Formula	Space group	System	Method	Remark	Result
SrGa6	P4/nbm	(101) surface, 4.8 Å film	HISS	-	density of states N(E) averaged over approximately E_F ± 0.2 eV 0.302 states/eV per atom
Ba5LaO6	C2/m	neutral helium in an interstitial position, vs. pure elements, 36 atoms/cell	BEEF-vdW	doubtful: it includes the strain energy of another functional's geometry	ΔE_f 1.2 eV
Zn6S2Te3Se	P1	-	vdW-DF-cx	doubtful: it includes the strain energy of another functional's geometry	E_form -0.5 eV/atom
ordered Mg0.5Hg0.5Se	I-42d	neutral mercury-on-magnesium antisite defect, 32-site supercell	r²SCAN	-	average outward displacement of the defect's nearest neighbors 0.088 Å; largest displacement magnitude among host-lattice atoms 0.089 Å
CdZn2SeTe2	C222	-	DD-r²SCANH	-	theoretical widest band gap in the vicinity of the Fermi level 0.885 eV; theoretical E_LUMO − E_HOMO 0.885 eV
TiGe	-	(001) film, about 9 Å thick, with Hf for the outermost Ti	WC	-	work function φ 3.5 eV
ordered GaP0.5As0.5	P-4m2	neutral gallium monovacancy (next to 4 P), vs. pure elements, 32 atoms/cell	GGA-PBEsol	doubtful	ΔE_f 3.9 eV
TaAu5	C2/m	(100) surface plane, thickness t = 6.0 Å	DFT-LDA	doubtful: it includes the strain energy of another functional's geometry	surface energy 1.5 J/m²
RbSnCl2I	P21/m	(001) surface plane, thickness t = 8.2 Å	HSE12	doubtful: it includes the strain energy of another functional's geometry	surface energy 0.0 J/m²
YInSe2	R-3m	barium atom occupying an yttrium lattice site, sublattice concentration 1/7	GGA-PBEsol	-	theoretical widest band gap in the vicinity of the Fermi level 0.439 eV; theoretical E_LUMO − E_HOMO 0.000 eV
ordered SnTe0.25S1.75	-	neutral sulfur monovacancy (site 3 of 3) in a sheet, vs. pure elements, 36 atoms/cell	SCAN+rVV10	doubtful: it includes the strain energy of another functional's geometry	ΔE_f 2.7 eV
Ga4NP2Sb	Pmm2	-	r²SCAN	-	unit-cell parameter a 3.803 Å; b lattice parameter 3.831 Å; unit-cell edge length c 10.72 Å